Simulation summary

When Si₃H₈(ads) → SiH₃SiH₂(ads) + SiH₃(ads) on Si-terminated MoSi₂(112) (tetragonal phase) precovered with 1.8×10¹⁴ C₆H₆ per cm² (1.65 nm² cell) is calculated with r²SCAN+rVV10//rev-vdW-DF2 (remark: the same calculation in rev-vdW-DF2 missed its lab check on clean surfaces' barriers; only an estimate, as no saddle converged), the E_a from the adsorbed reactant is 0.93 eV and the transition-state energy referenced to the vapour-phase reactant is 0.30 eV.